Calculated properties

r2SCAN gives the (021) face of La₃Co₂Al₃ [Cmcm] a WF of 2.77 eV. r2SCAN+rVV10 predicts that Dy₃NTe₃ [P2₁/c] has an atomic volume of 28.0 Å3/atom. QSGW gives wurtsalt ZnZrN₂ a minimum direct band gap (QSGW) of 4.40 eV. r2SCAN+rVV10, against HSE06's band edges predicts that substitutional Co on the Si site (CoSi) in CdIn₂SiAs₄ [I-42m] has a donor ionization energy of 0.71 eV, an acceptor ionization energy ΔEA from the valence band edge of 0.51 eV and an energy separation between the deepest defect level and the nearest band edge of 0.47 eV. RPBE predicts that the (100) surface of Pd5B2 [C2/c] has a WF of 4.41 eV. HSE06 predicts that Ag₂CdSiTeS₃ [Cm] has a theoretical minimum direct band gap of 1.72 eV. r2SCAN gives the (101) face of tetragonal Sr₂ZnMoO₆ a surface energy σ of 1.02 J/m2. r2SCAN gives the (0001) face of eta-Hf₃N₂ [R-3m] (remark: on (0001), with the saddle 0.73 eV below the gas) an activation barrier Ea for dissociative adsorption of H₂O(g) calculated with the r2SCAN functional of 0.00 eV.